* SrNiAl4 (space group Pmma, no. 51): r2SCAN CIE 1976 lightness 81, a* 1, color parameter b* -2, chroma C* 2
* W3Al2Si4 (space group C2, no. 5): r2SCAN CIE 1976 lightness 74, a* -1, color parameter b* 0.00, chroma C* 1
* MoMnGaC (space group P6_3mc, no. 186): r2SCAN CIE 1976 lightness 77, a* 1, color parameter b* 3, chroma C* 3
* Nd2Zn5Pb (space group Cmcm, no. 63): r2SCAN CIE 1976 lightness 77, a* 0.00, color parameter b* -5, chroma C* 5
* SrTi2Ir2 (space group I4/mmm): r2SCAN CIE 1976 lightness 73, a* 1, color parameter b* 1, chroma C* 2
* Ta14NbRu (space group Cmmm, no. 65): r2SCAN CIE 1976 lightness 77, a* 0.00, color parameter b* 2, chroma C* 2
* Sc3CS2 (space group Immm, no. 71): r2SCAN CIE 1976 lightness 62, a* -5, color parameter b* -1, chroma C* 5
* Ti4CuAlC2 (space group P-6m2, no. 187): r2SCAN CIE 1976 lightness 72, a* -2, color parameter b* -1, chroma C* 2
* CrZnAl2 (space group P4/mmm, no. 123): r2SCAN CIE 1976 lightness 79, a* -4, color parameter b* 4, chroma C* 6
* CaAuIn6 (space group P4/mmm, no. 123): r2SCAN CIE 1976 lightness 86, a* -1, color parameter b* -2, chroma C* 3
* BaAu10Sb (space group Pmmm, no. 47): r2SCAN CIE 1976 lightness 80, a* 2, color parameter b* 7, chroma C* 7
* La2RhCu4Ga3 (space group P-4m2): r2SCAN CIE 1976 lightness 81, a* -1, color parameter b* 10, chroma C* 10
* BaAu5Ga3 (space group Cmcm): r2SCAN CIE 1976 lightness 83, a* 1, color parameter b* 6, chroma C* 6
* Hf2InP (space group R3m, no. 160): r2SCAN CIE 1976 lightness 76, a* 1, color parameter b* 0.00, chroma C* 1
* Sc3Te4 (space group Cmmm, no. 65): r²SCAN+rVV10 CIE 1976 lightness 66, a* -4, color parameter b* 6, chroma C* 7
* LaCuAs2 (space group I4/mmm, no. 139): r2SCAN CIE 1976 lightness 70, a* 2, color parameter b* -2, chroma C* 3
* Sc6Pb5 (space group Ibam, no. 72): r2SCAN CIE 1976 lightness 77, a* 0.00, color parameter b* 4, chroma C* 4
* RhGa2 (space group Pnma, no. 62): r2SCAN CIE 1976 lightness 75, a* 1, color parameter b* -2, chroma C* 2
* Sc2Ni2Zn (space group C2/c): r2SCAN CIE 1976 lightness 79, a* 0.00, color parameter b* 2, chroma C* 2
* Ni6PtSb (space group P-6m2, no. 187): r2SCAN CIE 1976 lightness 84, a* 0.00, color parameter b* 7, chroma C* 7
* LaPt3Ge (space group I4mm): r2SCAN CIE 1976 lightness 78, a* -6, color parameter b* 6, chroma C* 8
* Y3Ni2Al6 (space group Im-3m): r2SCAN CIE 1976 lightness 78, a* 4, color parameter b* -5, chroma C* 6
* U2Co2Sn (space group P4/mbm, no. 127): r2SCAN CIE 1976 lightness 80, a* 0.00, color parameter b* 2, chroma C* 2
* BaPt2Zn2 (space group I4/mmm, no. 139): r2SCAN CIE 1976 lightness 74, a* 0.00, color parameter b* 0.00, chroma C* 0.00